Computed values

According to ωB97M-V//ωB97X-D3(BJ), the gas-phase dissociation Sn(CH2SiMe3)Cl3⁺ → SnCl3⁺ + CH2SiMe3 (remark: not checked against measurements; the ion is at best metastable) has a ΔE of dissociation at 0 K of 2.14 eV. At the ωB97M-V//ωB97X-D3(BJ) level, [Ir(NO)]⁺ → [NO]⁺ + Ir (gas phase) (remark: not checked against measurements; unsure, as CCSD(T) disagrees; includes a large, rough spin-orbit shift; the double hybrid and the other functionals disagree) shows a ΔE of dissociation at 0 K of 3.64 eV. At the ωB97M-V//ωB97X-D3(BJ) level, the gas-phase dissociation InF3(C2H4)⁺ (rearranged) → InF3⁺ + C2H4 (remark: not checked against measurements) shows a ΔE of dissociation at 0 K of 3.47 eV. According to ωB97M-V//ωB97X-D3(BJ), the gas-phase dissociation WO2(OH)(OtBu)⁺ → WO2(OtBu) + OH⁺ (remark: not checked against measurements) has a ΔE of dissociation at 0 K of 8.12 eV. According to ωB97M-V//ωB97X-D3(BJ), the gas-phase dissociation MoCpH(CO)3⁻ (rearranged) → MoH(CO)3 + Cp⁻ (remark: not checked against measurements; far from the other functionals) has a ΔE of dissociation at 0 K of 3.39 eV. According to ωB97M-V//ωB97X-D3(BJ), the gas-phase dissociation Hhfac⁻ → CF3C(OH)CHCO⁻ (rearranged) + CF3 (parent molecule: hexafluoroacetylacetone (enol)) (remark: not checked against measurements) has a ΔE of dissociation at 0 K of 1.92 eV. According to ωB97M-V//ωB97X-D3(BJ), the dissociation of gaseous RhClBr⁺ into RhBr and Cl⁺ (remark: not checked against measurements; a ground state's spin is unsure) has a ΔE of dissociation at 0 K of 6.01 eV. At the ωB97M-V//ωB97X-D3(BJ) level, the gas-phase dissociation MnH(CO)2⁻ → Mn(CO)2⁻ + H (remark: not checked against measurements; spin-contaminated; a ground state's spin is unsure) shows a ΔE of dissociation at 0 K of 3.27 eV. At the ωB97M-V//ωB97X-D3(BJ) level, the gas-phase dissociation Sn(OtBu)3⁺ → Sn(OtBu)2⁺ + OtBu (remark: not checked against measurements) shows a ΔE of dissociation at 0 K of 3.04 eV. According to ωB97M-V//ωB97X-D3(BJ), Cl⁻ formation from gas-phase MoFCl₅⁻ by neutral loss of MoFCl₄ (remark: not checked against measurements; far from the other functionals) has a ΔE of dissociation at 0 K of 2.56 eV. At the ωB97M-V//ωB97X-D3(BJ) level, O loss from RhO₃⁺ to give RhO₂⁺ in the gas phase (remark: not checked against measurements; a ground state's spin is unsure; spin-contaminated) shows a ΔE of dissociation at 0 K of 1.45 eV. According to ωB97M-V//ωB97X-D3(BJ), I⁻ formation from gas-phase TaI₃⁻ by neutral loss of TaI₂ (remark: not checked against measurements; a ground state's spin is unsure) has a ΔE of dissociation at 0 K of 2.41 eV. At the ωB97M-V//ωB97X-D3(BJ) level, the dissociation of rearranged CoOCl₂⁺ into CoCl₂⁺ and O in the gas phase (remark: not checked against measurements; unsure, as CCSD(T) disagrees) shows a ΔE of dissociation at 0 K of 1.74 eV. At the ωB97M-V//ωB97X-D3(BJ) level, the gas-phase dissociation InMe2(OPh)⁺ → InMe2 + OPh⁺ (remark: not checked against measurements) shows a ΔE of dissociation at 0 K of 4.33 eV. According to ωB97M-V//ωB97X-D3(BJ), O⁻ formation from gas-phase NbO₂(OH)⁻ by neutral loss of NbO(OH) (remark: not checked against measurements) has a ΔE of dissociation at 0 K of 7.21 eV. At the ωB97M-V//ωB97X-D3(BJ) level, the gas-phase dissociation GeMe3(OSiH3)⁺ → GeMe3⁺ + SiH3O (remark: not checked against measurements) shows a ΔE of dissociation at 0 K of 1.81 eV.